WTe3Se8 (R-3m, No. 166), P = 3 GPa by LDA → DOS near E_F (about ±0.4 eV) 0.391 states/eV per atom
C54 TiSi2 (Fddd, No. 70) by r2SCAN → DOS near E_F (about ±0.4 eV) 0.344 states/eV per atom
BaCa3Pb8 (R32) by rev-vdW-DF2 → DOS near E_F (about ±0.4 eV) 0.497 states/eV per atom
MgIrNiGa (I-4m2) by BEEF-vdW (remark: doubtful: it relaxed to a cell whose proportions differ from the given one's by over 8%) → DOS near E_F (about ±0.4 eV) 0.372 states/eV per atom
Ni3CuPt2 (C2/m, No. 12) by r2SCAN → DOS near E_F (about ±0.4 eV) 0.895 states/eV per atom, spin polarization near the Fermi level -57.52 %, max. Γ phonon freq. (computed cell) 248.6 cm-1, largest atomic spin magnetic moment 0.867 Bohr magnetons, formation energy referenced to the R-3m phases of NiPt and NiCu 20.29 meV atom⁻¹
LaNb2Ru3 (P4/mmm) by PBEsol → DOS near E_F (about ±0.4 eV) 0.691 states/eV per atom
Na3Eu2BiS6 (C2/m, No. 12) by r2SCAN+SOC → DOS near E_F (about ±0.4 eV) 0.529 states/eV per atom, largest atomic spin magnetic moment 6.096 Bohr magnetons, magnitude of the largest atomic orbital magnetic moment 0.416 Bohr magnetons
Mg2Au2AlGa (P-4m2) by HSE06 → DOS near E_F (about ±0.4 eV) 0.334 states/eV per atom, max. Γ phonon freq. (computed cell) 279.3 cm-1, formation energy referenced to the F-43m phases of MgAuGa and MgAuAl -1.656 meV atom⁻¹
Cr2NiPtN (P4/mmm, No. 123) by BEEF-vdW → DOS near E_F (about ±0.4 eV) 1.042 states/eV per atom, spin polarization near the Fermi level 25.09 %, largest atomic spin magnetic moment 1.876 Bohr magnetons
NiPdZn2As2 (P-4m2, No. 115) by PBEsol → DOS near E_F (about ±0.4 eV) 0.319 states/eV per atom, max. Γ phonon freq. (computed cell) 239.4 cm-1
Hf2Ti4C3N (C2, No. 5) by PBEsol → DOS near E_F (about ±0.4 eV) 0.481 states/eV per atom, polycrystalline shear modulus in the Voigt-Reuss-Hill approximation 140.5 GPa, aggregate Young's modulus Y (VRH) 339.0 GPa, max. Γ phonon freq. (computed cell) 650.4 cm-1, formation energy referenced to the Immm phases of HfTi2N2 and HfTi2C2 -16.20 meV atom⁻¹, ν_VRH 0.207
NiYSe (Amm2, No. 38) by LDA → DOS near E_F (about ±0.4 eV) 0.502 states/eV per atom, max. Γ phonon freq. (computed cell) 298.7 cm-1
Hg4SiGe3Te4 (P3m1), -1.5% biaxial strain in the (0001) plane by r2SCAN → DOS near E_F (about ±0.4 eV) 0.200 states/eV per atom, average in-plane stress (σ_xx + σ_yy)/2 (tensile > 0) -0.433 GPa
NbS (Cmcm, No. 63) by PBEsol → DOS near E_F (about ±0.4 eV) 0.612 states/eV per atom
LaCeNi2O6 (R32, No. 155) by MS0 (remark: doubtful: the average over energy may be far from the value at the Fermi level itself, and can even change the other way) → DOS near E_F (about ±0.4 eV) 1.380 states/eV per atom
CoGe2 (Cmce, No. 64), +3% isotropic strain within the (100) plane by HSE06 → DOS near E_F (about ±0.4 eV) 0.284 states/eV per atom, energy relative to the unstrained structure 21.85 meV atom⁻¹, average in-plane stress (σ_xx + σ_yy)/2 (tensile > 0) 7.842 GPa
Zr6ScGa2C3 (C2/m, No. 12) by r2SCAN → DOS near E_F (about ±0.4 eV) 0.735 states/eV per atom
ZrTi5O6 (P-62m) by HSE06 → DOS near E_F (about ±0.4 eV) 0.072 states/eV per atom, max. Γ phonon freq. (computed cell) 604.7 cm-1, formation energy referenced to the P-62m phases of TiO and ZrO 28.84 meV atom⁻¹
W2Nb4C5Si (P3m1, No. 156) by r2SCAN → DOS near E_F (about ±0.4 eV) 0.513 states/eV per atom
Ba3MgO (Pm-3m, No. 221) by PBEsol → DOS near E_F (about ±0.4 eV) 0.954 states/eV per atom
SrNbO2 (C2/m, No. 12), at the lattice parameters of SrVO2 by PBEsol → DOS near E_F (about ±0.4 eV) 0.483 states/eV per atom, max. Γ phonon freq. (computed cell) 483.4 cm-1
Ca3YLu2Ir6 (Cmmm, No. 65) by r2SCAN+rVV10 → DOS near E_F (about ±0.4 eV) 0.372 states/eV per atom
Pt10PdAu (C2/m, No. 12) by OFR2 → DOS near E_F (about ±0.4 eV) 1.400 states/eV per atom
Mg2NiAl3 (P6_3/mmc, No. 194) by WC → DOS near E_F (about ±0.4 eV) 0.327 states/eV per atom
Pd3Pb (Pm-3m) by PBEsol → DOS near E_F (about ±0.4 eV) 0.447 states/eV per atom, polycrystalline shear modulus in the Voigt-Reuss-Hill approximation 54.95 GPa, aggregate Young's modulus Y (VRH) 147.9 GPa, elastic stiffness constant C11 211.6 GPa, elastic stiffness constant C12 133.8 GPa, elastic stiffness constant C44 69.25 GPa
TaW3V4Ge4 (I4mm, No. 107) by r2SCAN → DOS near E_F (about ±0.4 eV) 0.636 states/eV per atom, max. Γ phonon freq. (computed cell) 337.1 cm-1
HfPtGa (P-6m2) by SCAN+rVV10 → DOS near E_F (about ±0.4 eV) 0.587 states/eV per atom
Fe2RhAu (C2/m, No. 12) by r2SCAN → DOS near E_F (about ±0.4 eV) 0.640 states/eV per atom, spin polarization near the Fermi level -59.21 %, largest atomic spin magnetic moment 3.269 Bohr magnetons
Ru2Rh4In5Ga (I4mm, No. 107), uniaxially strained by +2% along [110] by r2SCAN+rVV10 → DOS near E_F (about ±0.4 eV) 0.379 states/eV per atom, energy relative to the unstrained structure 3.053 meV atom⁻¹, longitudinal stress in uniaxial tension (+) or compression (−) 3.080 GPa
NbC (P-62m, No. 189) by HSE12 → DOS near E_F (about ±0.4 eV) 0.314 states/eV per atom, max. Γ phonon freq. (computed cell) 822.9 cm-1
Cr3Pd2 (Fmmm) by r2SCAN → DOS near E_F (about ±0.4 eV) 1.006 states/eV per atom
Y2GeS (R-3m, No. 166) by HSE06 → DOS near E_F (about ±0.4 eV) 0.192 states/eV per atom, max. Γ phonon freq. (computed cell) 241.3 cm-1